First-principles data

compound & space group & system & functional & remark & distance between the Zr-N neighbours that the load stretches most (at 10% biaxial strain) [Å] & distance between the Zr-N neighbours that the load stretches most (at 12% biaxial strain) [Å] & distance between the Zr-N neighbours that the load stretches most (at 14% biaxial strain) [Å] & distance between the Zr-N neighbours that the load stretches most (at 16% biaxial strain) [Å] & distance between the Zr-N neighbours that the load stretches most (at 18% biaxial strain) [Å] & distance between the Zr-N neighbours that the load stretches most (at 20% biaxial strain) [Å] \\
\hline
ZrN & Fm-3m & in biaxial tension in (100), equal strains in the plane, free along its normal & r²SCAN & past the first instability in r2SCAN & 2.522 & 2.568 & 2.614 & 2.660 & 2.706 & 2.752 \\